According to PBEsol, BaAgSn in Imm2 (remark: doubtful) has a resistivity at 300 K of 55.7 μΩ cm.

At the PBEsol level, Li2RhGa in F-43m shows a resistivity at 300 K of 7.9 μΩ cm.

At the PBEsol level, Ta3Mo3Sb2 in R32 (on the lattice of V3Mo3Sb2) shows a resistivity at 300 K of 17.7 μΩ cm.

At the r2SCAN level, PdCuSb2 in P-3m1 shows a resistivity at 300 K of 13.0 μΩ cm.

At the PBEsol level, HfPdNi2Ge2 in P4mm (+3% biaxial (001) strain at constant perpendicular cell length) shows a resistivity at 300 K of 84.7 μΩ cm.

At the PBEsol level, Ti2RhC in P6_3/mmc (cell parameters taken from V2RhC) shows a resistivity at 300 K of 11.4 μΩ cm.

According to PBEsol, BaIrRhC2 in I-4m2 (cell parameters taken from BaIrRhB2) has a resistivity at 300 K of 105.2 μΩ cm.

At the PBEsol level, CaLa2Se3 in P-3m1 shows a resistivity at 300 K of 32.6 μΩ cm.

According to PBEsol, ScHfCo4 in F-43m has a resistivity at 300 K of 35.2 μΩ cm.

According to PBEsol, ScY3Ag2 in P4/mmm (on the lattice of LaY3Ag2) has a resistivity at 300 K of 47.0 μΩ cm.

According to r2SCAN, Ti2O in Pnnm has a resistivity at 300 K of 25.6 μΩ cm.

According to PBEsol, LaPdGaAl2 in Imm2 has a resistivity at 300 K of 26.8 μΩ cm.

At the r2SCAN level, ScVB4 in Immm shows a resistivity at 300 K of 12.1 μΩ cm.

At the r2SCAN level, HfZrZnAg in P4mm shows a resistivity at 300 K of 29.7 μΩ cm.

At the PBEsol level, HfZrCu2 in P4mm (cell parameters taken from HfZrAg2) shows a resistivity at 300 K of 27.9 μΩ cm.

According to PBEsol, Ag2In in C2/c has a resistivity at 300 K of 6.4 μΩ cm.

At the PBEsol level, W2V4C5Si in P3m1 shows a resistivity at 300 K of 78.1 μΩ cm.

According to r2SCAN, PdRh2 in I4/mmm has a resistivity at 300 K of 11.5 μΩ cm.

At the PBEsol level, Lu2ScZrP4 in P2/m shows a resistivity at 300 K of 15.2 μΩ cm.

At the PBEsol level, MAX-phase Ti2GaN shows a resistivity at 300 K of 20.3 μΩ cm.

At the PBEsol level, TiCuGe in P-62m (cell parameters taken from TiPdGe) (remark: doubtful) shows a resistivity at 300 K of 143.4 μΩ cm.

According to r2SCAN, Ti2Ru6B in Fm-3m has a resistivity at 300 K of 63.1 μΩ cm.

According to PBEsol, TaRu3 in I4/mmm has a resistivity at 300 K of 16.4 μΩ cm.

According to PBEsol, IrRh2 in Immm has a resistivity at 300 K of 6.1 μΩ cm.

At the r2SCAN level, TaWMo in Amm2 shows a resistivity at 300 K of 4.6 μΩ cm.

At the r2SCAN level, HfLi in P4/nmm shows a resistivity at 300 K of 33.8 μΩ cm.

At the PBEsol level, ZrV2N3 in R32 shows a resistivity at 300 K of 68.7 μΩ cm.

At the r2SCAN level, IrPdMg2 in Fm-3m shows a resistivity at 300 K of 3.4 μΩ cm.

At the PBEsol level, HfZrCSb in P6_3mc shows a resistivity at 300 K of 20.6 μΩ cm.

At the r2SCAN level, Ta2W2Mo in I4mm shows a resistivity at 300 K of 4.8 μΩ cm.

According to PBEsol, CuAl7 in P4/mmm (cell parameters taken from AgAl7) has a resistivity at 300 K of 5.8 μΩ cm.

At the PBEsol level, Pt5NiSi3 in Amm2 shows a resistivity at 300 K of 27.0 μΩ cm.